Crystal, Symmetry, Theory, Maximum thickness-mode coupling k_t² for longitudinal bulk acoustic waves [%], Piezoelectric charge coefficient d33 along the direction of its maximum [pC/N], Maximum longitudinal piezoelectric stress coefficient [C/m2], "Highest e31,f of a substrate-clamped film [C/m2]", Highest longitudinal piezoelectric g constant [mV m/N], "Largest ratio of the squared effective piezoelectric coefficient e31,f to the absolute permittivity [GPa]"
sodium zinc orthosilicate, Pc, r²SCAN, 9.1, 12.3, 0.86, 0.99, 170.4, 15.9
HgMg₂Te₃, Cc, r²SCAN, 0.2, 2.9, 0.11, 0.10, 30.7, 0.1